Computed values

Nb2LiKO6 (R3, No. 146); SevenNet-0 (machine-learned potential); Voigt–Reuss–Hill shear modulus: 20.76 GPa; polycrystalline Young's modulus (Hill): 53.60 GPa; highest zone-center phonon frequency of the computed cell: 745.8 1/cm; Poisson's ratio (Voigt–Reuss–Hill average): 0.291; polycrystalline longitudinal sound velocity: 4.513 km s⁻¹; transverse wave speed cT in a polycrystalline solid: 2.449 km s⁻¹
BaBi5 (Immm), (100) surface, 10.1 Å film; WC; WF: 3.6 eV
Zn3Mg5 (P63/mcm, No. 193), substitutional Au impurity at the Mg site (Au_{Mg}) (8-fold site), 1/20 substitution; r²SCAN; lattice constant a: 7.948 angstrom; unit-cell parameter c: 5.508 angstrom; mean distance between the dopant and its 8 nearest neighbours: 2.716 angstrom; ΔV/V (per-atom volumes): -1.572 %
Zn2La3 (101) (I4/mmm, No. 139), 7.3 Å thick film; HSE (remark: doubtful: it includes the strain energy of another functional's geometry); E_surf: 0.9 J m⁻²
Ti6CSb2 (111) (Fm-3m, No. 225), 9.6 Å thick film; r²SCAN; average DOS within approximately ±0.2 eV of the Fermi level: 1.098 states/eV per atom
ZnSnPAs (I212121); PET-OMAD-S (machine-learned potential); compression modulus: 64 GPa
Cd2ZnS2Te (Cm), (010) surface, 8.3 Å film; HISS+SOC; calculated direct gap Eg,dir: 2.951 eV
Pd12Mn3Sb (P4/mmm, No. 123), neutral Mn monovacancy (V_{Mn}) (site 1 of 2), calculated in a cell of 32 atoms; r²SCAN; average outward relaxation of the first-neighbor shell around the defect: -0.032 angstrom; maximum atomic displacement in the host lattice: 0.082 angstrom